First-principles data

When barium antimonate in C2/m is calculated with HSE, the electron effective mass is 0.44 m_e. We ran r²SCAN on ordered ZrTe0.25Se0.75 in I4mm and found that its density is 6.593 g/cm³, its mean distance to the nearest neighbour is 2.776 Å, its lattice constant a is 5.184 Å, its lattice constant c is 13.67 Å, its mean distance from Se to its 6 nearest neighbours is 2.922 Å and its mean distance from Te to its 6 nearest neighbours is 3.080 Å. We ran GGA-PBEsol on ZrAg5Ga in P4/mmm (remark: without LO-TO splitting) and found that its highest zone-center phonon is 194 cm-1. When TiTaGe2 in Pmmm is calculated with GGA-PBEsol (remark: without LO-TO splitting), the highest zone-center phonon is 226 cm-1. We ran r²SCAN on TaTiAu8 in Cmmm and found that its lowest optical phonon at the zone centre (negative if imaginary) is 46.79 cm⁻¹. We ran HSE on tin dioxide in P42/nmc and found that its calculated band gap is 2.63 eV. Experimentally, SnO2 (P42/mnm) has a band gap of 3.54 eV. We ran DFT-LDA on SrCa2S3 in P-3m1 and found that its elastic constant C13 is 43.49 GPa, its elastic constant C33 is 107.6 GPa, its elastic constant C44 is 52.59 GPa, its Poisson's ratio (Hill average) is 0.234, its longitudinal speed of sound in a polycrystal is 6.144 km/s and its transverse speed of sound in a polycrystal is 3.619 km/s. When Rb2NaGaI4 in P2/m (at 4 GPa) is calculated with B3LYP, the calculated band gap is 4.05 eV. When In3GaTeSeS2 in Cm is calculated with HSE06+D3(BJ), the bulk modulus is 32 GPa. We ran r²SCAN on MgZnCdSSe2 in Cc and found that its electron effective mass is 0.18 m_e. When MgCo2B2 in I4/mmm is calculated with GGA-PBEsol, the volume is 9.6 Å³/atom. When Nb2Ni2GeSi in P4mm is calculated with r²SCAN, the resistivity from phonons at 300 K (in the basal plane) is 45.38 μΩ cm, the resistivity from phonons at 300 K (along c) is 17.09 μΩ cm, the electron-phonon coupling constant λ is 0.379 and the electrons' mean free path at 300 K is 4.180 nm. When GeZr3O8 in I-42m is calculated with GGA-PBEsol (remark: doubtful), the lattice thermal conductivity along the c axis at 300 K is 4.018 W/(m K). When ordered Mg0.75Zn0.25O in P-6m2 (+0.75% biaxial strain in the (0001) plane) is calculated with PBEsol on HSE06 bands+SOC, the electron mobility at 300 K (mean over directions) is 235.9 cm²/(V s), the electron mobility at 300 K (in the strained plane, on average) is 247.3 cm²/(V s) and the electron mobility at 300 K (normal to the strained plane) is 213.0 cm²/(V s). When aluminum nitride in Fm-3m (+1.6% uniaxial strain along [111], other dimensions held) is calculated with DFT-LDA, the energy relative to the unstrained cell is 4.191 meV/atom and the uniaxial stress, positive in tension is 11.08 GPa. We ran HSE on zinc-blende SiGe in F-43m and found that its volume is 21.3 Å³/atom.